Calculations on Pt2GeSi [#31] with PBEsol+SOC yield a density of states within about 0.2 eV of the Fermi level of 0.252 states/eV per atom.
With LDA, we obtain for a 2D slab of TaSSe [#160] (4 layers) a density of states within about 0.2 eV of the Fermi level of 0.763 states/eV per atom.
Calculations on the (100) surface of D022 TaAl3 [I4/mmm] (3.9 Å film) with PBE yield a density of states within about 0.2 eV of the Fermi level of 1.016 states/eV per atom.
Calculations on a (100)-oriented Fe2Ni surface [#12] (6.1 Å film) with PBEsol yield a density of states within about 0.2 eV of the Fermi level of 0.906 states/eV per atom, a spin polarisation near the Fermi level of -50.41 % and a largest spin moment on one atom of 2.756 μB.